Calculated properties

MACE-MPA-0 (machine-learned potential) gives monoclinic Ba3Sr2SnS6 (barium strontium tin sulfide) (C2, #5) a Hill shear modulus of 24.18 GPa, a Young's modulus E in the Hill approximation of 59.84 GPa, a νH of 0.237, a polycrystalline longitudinal elastic wave velocity vl of 4.164 km/s, a transverse wave speed cT in a polycrystalline solid of 2.444 km/s and a Debye temperature ΘD from the average sound velocity of 257.6 K.

PET-MAD-S 1.6 (machine-learned potential) gives rhombohedral In-Ga-Zn compound InGa2Zn (R-3m, #166) a B0 of 52 GPa.